| crystal | space group | case | method | result |
|---|---|---|---|---|
| AlAs₂In₂Sb | P3m1 | under 2 GPa pressure | DFT (PBEsol) | calculated band gap 0.00 eV |
| AuCuTe₂ | R3̄m | - | WC | average DOS within approximately ±0.2 eV of the Fermi level 0.485 states/eV per atom; average band velocity magnitude at EF 8.524 10⁵ m/s |
| SSeSn₂ | R3̄m | - | rev-vdW-DF2 | ΔEf -0.52 eV per atom |
| AgIn | P4/mmm | - | DFT (PBE) | V/N 21.3 Å3/atom |